r2SCAN+rVV10, at 300 K with vibrations predicts that CsDyCdTe3 (space group #63) has a phonon-corrected volume V at 300 K from the r2SCAN meta-GGA of 37.48 Å³ per atom. r2SCAN, at 300 K with vibrations predicts that Ca3ZnAl4O10 (space group #29) has a phonon-corrected volume V at 300 K from the r2SCAN meta-GGA of 12.89 Å³ per atom. r2SCAN, at 300 K with vibrations predicts that Ti2SnC MAX phase has a phonon-corrected volume V at 300 K from the r2SCAN meta-GGA of 15.04 Å³ per atom. r2SCAN, at 300 K with vibrations gives Hf2Si (space group #140) a phonon-corrected volume V at 300 K from the r2SCAN meta-GGA of 18.66 Å³ per atom.